r2SCAN+rVV10 predicts that P replacing one S atom in isolated 1L puckered SnS (remark: an unsure charge correction; such values missed their lab check) has a (+2/+1) thermodynamic transition level above the valence band edge of -0.48 eV, a (+2/+1) thermodynamic transition level below the conduction band edge of 2.35 eV and a CTL (+2/+1) w.r.t. vacuum of -5.43 eV.
DD-r2SCAN predicts that Hf-site Na in monoclinic HfO2 [P21/c, #14] (spin-polarized, total moment 0 μB at charge state -1 and 1 μB at charge state -2) (remark: one charge is never the lowest (negative U)) has a (-1/-2) thermodynamic transition level above the valence band edge of 1.90 eV and a (-1/-2) thermodynamic transition level below the conduction band edge of 4.68 eV.
r2SCAN+rVV10 with HSE06 band edges predicts that Se-site Si in 2H-WSe2 (remark: a charge may not be stable) has a (-1/-2) thermodynamic transition level above the valence band edge of 1.31 eV and a (-1/-2) thermodynamic transition level below the conduction band edge of 0.19 eV.
G₀W₀@r2SCAN + r2SCAN relaxation energies gives C-site Ag in 4H-SiC [P63mc, #186] (site 2b, first coordination shell 4 × Si, average site–Si distance 1.88 Å) (remark: less sure for a partly filled d or f shell; an unsure finite-size correction; the host's gap may be too narrow; not converged with the cell's size; not checked against measurements) a (+3/+2) thermodynamic transition level above the valence band edge of 1.16 eV.
HISS gives interstitial Ge in diamond cubic Si [Fd-3m, #227] (spin-polarized, total moment 0 μB at charge state 0 and 1 μB at charge state -1) (remark: this method missed its lab check) a (0/-1) thermodynamic transition level above the valence band edge of 1.39 eV and a (0/-1) thermodynamic transition level below the conduction band edge of 0.03 eV.
rev-vdW-DF2 predicts that tungsten adatom on a free-standing trigonal-prismatic (2H) MoTe2 monolayer (remark: the same atoms are lower as another defect; its spin or shape changed in this method; such values missed their lab check) has a (0/-1) thermodynamic transition level above the valence band edge of 1.28 eV, a (0/-1) thermodynamic transition level below the conduction band edge of -0.17 eV and a CTL (0/-1) w.r.t. vacuum of -3.80 eV.
G₀W₀@r2SCAN + r2SCAN+rVV10 relaxation energies predicts that B-site Ru in h-BN [P63/mmc, #194] (remark: less sure for a partly filled d or f shell; the host's gap may be too narrow; not converged with the cell's size; not checked against measurements) has a (+1/0) thermodynamic transition level above the valence band edge of 2.19 eV, a (0/-1) thermodynamic transition level above the valence band edge of 3.76 eV and a (-1/-2) thermodynamic transition level above the valence band edge of 5.61 eV.
DD-r2SCAN gives the complex formed by a vacant O site and Si-site C in alpha-quartz SiO2 [P3221, #154] (global-minimum configuration found for each charge state) (remark: not checked against measurements) a (-1/-2) thermodynamic transition level above the valence band edge of 9.55 eV.
dielectric-dependent range-separated hybrid r2SCAN predicts that Sb adatom on free-standing monolayer InSe (remark: the defect holds the carrier little better than the perfect sheet does; such values missed their lab check) has a (+2/+1) thermodynamic transition level above the valence band edge of 0.16 eV, a (+2/+1) thermodynamic transition level below the conduction band edge of 3.02 eV and a CTL (+2/+1) w.r.t. vacuum of -6.79 eV.
HSE06 predicts that Cu-site Zn in cuprite Cu2O (global-minimum configuration found for each charge state) (remark: not checked against measurements) has a (+1/0) thermodynamic transition level above the valence band edge of 1.38 eV, a pressure coefficient of the energy separation from the VBM up to the (+1/0) level of 4 meV/GPa and a pressure coefficient of the depth of the (+1/0) charge transition level below the conduction band edge of 19 meV/GPa.
rev-vdW-DF2 predicts that copper adatom on a free-standing trigonal-prismatic (2H) MoS2 monolayer (remark: depends on the cell's size; such values missed their lab check) has a (0/-1) thermodynamic transition level above the valence band edge of 2.03 eV, a (0/-1) thermodynamic transition level below the conduction band edge of -0.30 eV and a CTL (0/-1) w.r.t. vacuum of -4.13 eV.
r2SCAN with HSE06 band edges gives Ti-site Li in anatase (TiO2) (remark: the host's gap is unsure; the carriers probably lie mostly on the host's atoms) a (+2/+1) thermodynamic transition level above the valence band edge of 0.75 eV, a (+2/+1) thermodynamic transition level below the conduction band edge of 2.88 eV, a (+1/0) thermodynamic transition level above the valence band edge of 1.16 eV and a (+1/0) thermodynamic transition level below the conduction band edge of 2.48 eV.
G₀W₀@r2SCAN + r2SCAN relaxation energies gives Al-site Au in CuAu-I GaAlAs2 (chemically ordered alloy) (remark: spin-orbit coupling matters here, and is left out; less sure for a partly filled d or f shell; not converged with the cell's size; not checked against measurements) a (-1/-2) thermodynamic transition level above the valence band edge of 1.10 eV.
DD-RSH-CAM predicts that Sn-site Ti in rutile SnO2 [P42/mnm, #136] (remark: less sure for a partly filled d or f shell; the host's gap may be too wide; this method missed its lab check) has a (+1/0) thermodynamic transition level above the valence band edge of 1.44 eV and a (+1/0) thermodynamic transition level below the conduction band edge of 2.70 eV.
HISS predicts that O-site S in InGaZnO4 [P2/m, #10] (ordered cation arrangement, at the O site with 2 Ga and 2 Zn nearest neighbours, mean distance 1.99 Å, net magnetization 1 μB in charge state +3 and 0 μB in charge state +2, metastable structure in charge state +3) (remark: one charge is never the lowest (negative U); an unsure charge correction; this method missed its lab check) has a (+3/+2) thermodynamic transition level above the valence band edge of 0.52 eV and a (+3/+2) thermodynamic transition level below the conduction band edge of 3.52 eV.
r2SCAN+rVV10 + SOC predicts that O on an outer site of N in free-standing monolayer MoSi2N4 (remark: depends on the cell's size; such values missed their lab check) has a (0/-1) thermodynamic transition level above the valence band edge of 2.30 eV, a (0/-1) thermodynamic transition level below the conduction band edge of -0.40 eV and a CTL (0/-1) w.r.t. vacuum of -3.17 eV.